First-principles data

crystal & symmetry & system & method & remark & result \\
\hline
InTl$_{3}$La$_{6}$ & Pmm2, no. 25 & - & DFT-r2SCAN & - & mean atomic volume 33.0 Å3/atom \\
Pt$_{2}$Au & C2/m, no. 12 & - & DFT-PBEsol & - & electronic density of states near the Fermi level (within about 0.4 eV) 1.234 states/eV per atom; highest zone-center phonon frequency of the computed cell 171.7 cm^-1 \\
SrGeSSe & P4/mmm, no. 123 & - & MS2 & - & directionally averaged hole effective mass (harmonic mean) 0.128 m0 \\
ZnAg$_{2}$GeTe$_{4}$ & I$\bar{4}$2m, no. 121 & - & HSEsol & doubtful & calculated smallest valence-to-conduction band gap at the same k-point 0.346 eV \\
Pd$_{3}$Mo & R$\bar{3}$m, no. 166 & [1$\bar{1}$00], [11$\bar{2}$0] shear strain component = +2.25% & DFT-PBEsol & - & lowest Γ-point phonon frequency excluding acoustic modes (imaginary reported as negative) 72.93 cm^-1 \\
ZrMg$_{2}$O$_{4}$ & C2/m, no. 12 & - & CAM-B3LYP & - & calculated electronic band gap 8.77 eV \\
RhIrSrSe$_{6}$ & P312, no. 149 & - & DFT (LDA) & - & mean atomic volume 23.2 Å3/atom \\
Zn$_{2}$Zr$_{6}$P & P$\bar{6}$2m, no. 189 & - & DFT (LDA) & doubtful: it includes the strain energy of another functional's geometry & E$_{f}$ -0.51 eV atom⁻¹ \\
Mg6ZrO8 & Fm-3m & - & MACE-MPA-0 (machine-learned potential) & - & G$_{H}$ 85.17 GPa; Young's modulus E in the Hill approximation 208.4 GPa; elastic stiffness constant C$_{11}$ 203.8 GPa; elastic stiffness constant C$_{12}$ 86.68 GPa; elastic stiffness constant C$_{44}$ 109.5 GPa; isotropic Poisson ratio (VRH) 0.224 \\
CrBaF$_{6}$ & R$\bar{3}$m, no. 166 & biaxially strained by +1% in the (0001) plane & r2SCAN+rVV10 & - & maximum atom-resolved spin moment 1.780 μB; total energy per atom referenced to zero strain 1.284 meV per atom; mean biaxial stress (tension positive) 1.390 GPa \\
Ga$_{2}$ZrLuLa & I$\bar{4}$m2, no. 119 & under 8 GPa pressure & optB88-vdW & - & mean atomic volume 22.4 Å3/atom \\
K2NaAsBr2Cl4 & I4/mmm, tetragonal & - & DFT-PBEsol & - & conduction-band effective mass 0.49 m0 \\
AgAlS$_{2}$ (silver aluminium sulfide) & P3m1, no. 156 & - & RPA@r2SCAN & - & E$_{f}$ -0.97 eV atom⁻¹ \\
InAlSe$_{2}$ & Cm, no. 8 & - & DFT-PBEsol & doubtful: it relaxed to a cell whose proportions differ from the given one's by over 8% & mean atomic volume 22.5 Å3/atom \\
Ag2InO4 & I41/a & - & DFT-PBEsol & - & calculated electronic band gap 0.00 eV \\
TiSn3SSe7 & P3m1 & - & r2SCAN+D3(BJ) & - & mean atomic volume 24.8 Å3/atom \\